DFT results

Compound & Space group & lab value & Theory & ε(0) \\
\hline
Li2ThAs2 & P-3m1 & - & HSE06+D3 & 19.4 \\
antifluorite Li2O & - & static permittivity = 8.8 (polycrystal, 298 K) & PBEsol & 7.4 \\
B2 F8 Sr1 & I4/m, No. 87 & - & r²SCAN+rVV10 & 3.6 \\
B1 La1 N2 & Cmc21, No. 36 & - & r2SCAN & 21.4 \\
Na1 O4 V1 Zn1 & I-4, No. 82 & - & r2SCAN & 6.4 \\
ScAlCO & P-3m1 & - & r2SCAN & 21.0 \\
spinel SnGe2N4 & - & - & r2SCAN & 16.0 \\
Ba8 Ca1 O18 Te3 & P21/c, No. 14 & - & r2SCAN & 19.5 \\